Calculated properties

compound; space group; system; experiment; theory; theoretical band gap [eV]
Ta6FeSb2; P-62m; -; -; HISS; 0.00
MgZn2Te3; I-4m2; -; -; HSE06@PBE; 2.39
Cu2InSn; Pmmn; input structure in space group P21/m; -; MS1; 0.00
Ta3NbW2Ag2; Pmm2; at 3 GPa; -; HSE12; 0.00
Nb2MoWSe8; Pm; -; -; DFT (LDA); 0.00
HgAt; Fm-3m; -; -; PBEsol+SOC; 0.00
HfH2Se2; C2/m; -; -; DSH; 1.46
gamma′-TiCo3; -; uniaxially strained by -0.75% along [111]; -; PBEsol+SOC; 0.00
LaIrAs; I4_1md; -; band gap 0 eV (a metal, no gap); DFT-HSE06; 0.00
Ge7Si; P-4m2; biaxially strained by -2.4% in the (001) plane; -; GFN1-xTB (tight binding); 0.00
Cr2ZnC; R-3m; -; -; DFT-HSE06; 0.00
Zn2GaAl; C2/m; +2.4% biaxial strain in the (001) plane; -; r2SCAN-L; 0.00
Ta4Ru3; P6/mmm; -; -; DFT-HSE06; 0.00
La2Cu2O5; Pbam; -; -; TASK; 0.00
Sr2TeSeV4O16; C2/m; under 3 GPa pressure; -; DFT-HSE06; 2.24
AuSnBi; I4mm; -; -; N12-SX; 0.00